DFT results

Calculations on Mo at an interstitial site in monoclinic HfO2 (P21/c) (charge +1, spin 1/2, about C1 symmetry, nucleus: Hf with 7 O at 2.10 to 2.26 Å, 2.85 Å from the atom with the most spin) with r2SCAN on HSE06 geometries (remark: hardly checked against measurements for such a metal; the isotropic part lacks core polarization) yield an A_iso(¹⁷⁷Hf) of -5.34 MHz and a dipolar ¹⁷⁷Hf hyperfine coupling constant T (A∥ = a_iso + 2T) of 0.22 MHz.